Simulation summary

compound  space group  functional  remark  energy of mixing from Pt3Ag2 and Pt3Cd2 in the R-3m structure [meV/atom]
Pt6CdAg3 intermetallic  Pm, No. 6  WC  doubtful: it includes the strain energy of another functional's geometry  -21.16